titanium niobium selenide (TiNbSe4) in No. 115 by MACE-MPA-0 (machine-learned potential) -> formation energy -0.6 eV/atom
MoReSe2Te2 in No. 156 by rev-vdW-DF2 -> formation energy -0.2 eV/atom
InPbSe2 in P4/mmm by DFT (PBEsol) -> formation energy -0.5 eV/atom
GeSiO4 in I-4 by DFT (PBE) -> formation energy -2.2 eV/atom
NbS2, sheet by MACE-MPA-0 (machine-learned potential) -> formation energy -1.0 eV/atom
tungsten phosphide in No. 109 by PET-MAD-S 1.6 (machine-learned potential) -> formation energy -0.4 eV/atom
SnBiSbTe4 in No. 119 by DFT-LDA -> formation energy -0.1 eV/atom
Ag2SeTe in R-3m by DFT (PBEsol) -> formation energy 0.0 eV/atom
MoSnS4 in P2/m by DFT-LDA (remark: doubtful: it includes the strain energy of another functional's geometry) -> formation energy -0.6 eV/atom
calcium yttrium niobium oxide (Ca2YNbO6) in No. 9 by TPSS (remark: doubtful: it includes the strain energy of another functional's geometry) -> formation energy -3.1 eV/atom
CoPt2Cu in P-6m2 by DFT (PBE) -> formation energy -0.1 eV/atom
rock-salt BaSe in Fm-3m by PBE+D3(BJ) -> formation energy -2.1 eV/atom [measured: formation enthalpy = -89 kcal/mol (298.15 K)]